PbB2O4 (lead metaborate) [Cccm]; r2SCAN-L; m_e* 1.04 m_e
AgNaI6 [P-1], +1.5% (001) biaxial strain; DFT (PBEsol); hole conductivity effective mass (directional harmonic mean) 0.249 m_e; E_strained − E_unstrained 0.698 meV per atom; mean biaxial stress (tension positive) 0.190 GPa
SnHgCu2S4 [Ama2]; DFT (PBEsol); volume 21.0 Å^3/atom
GaFe3Mg2 [R-3m]; DFT (r2SCAN); volume 14.9 Å^3/atom
ScSi2 (scandium disilicide) [I41/amd]; DFT (r2SCAN); density of states N(E) averaged over approximately E_F ± 0.2 eV 0.372 states/eV per atom
Tl2NiCl5 [I4mm]; DFT (r2SCAN); compression modulus 18 GPa
Al6Cu5 [Immm]; PET-OMat-S (machine-learned potential); lowest zone-center optical phonon frequency (negative if imaginary) 59.79 cm-1
CrCs2Br6 [Fm-3m]; WC; computed band gap 0.00 eV
RuGe4 [P3121]; BEEF-vdW; volume 18.1 Å^3/atom
In5GaNAs5 [Cm], at 2 GPa; TM; density of states N(E) averaged over approximately E_F ± 0.4 eV 0.113 states/eV per atom
VSiC2 [R3m]; vdW-DF-cx; density of states N(E) averaged over approximately E_F ± 0.2 eV 0.531 states/eV per atom; ⟨v_F⟩ 2.526 10⁵ m/s
CdCa [Fd-3m]; DFT (r2SCAN); ΔH_f -0.26 eV/atom
C10H10I4N2Zn [P21/c]; DFT (LDA) (remark: doubtful: it includes the strain energy of another functional's geometry); ΔH_f -0.25 eV/atom
Al2In3P3As2 [R3m], -3.6% (0001) biaxial strain; DFT (r2SCAN) (remark: doubtful); m_e* 0.34 m_e
L12 SnNi3, -1% (001) biaxial strain; DFT (r2SCAN) (remark: doubtful: the average over energy may be far from the value at the Fermi level itself, and can even change the other way); density of states N(E) averaged over approximately E_F ± 0.2 eV 0.663 states/eV per atom
Hg2MgS3 [Cc]; revTPSS (remark: doubtful: it includes the strain energy of another functional's geometry); ΔH_f -0.54 eV/atom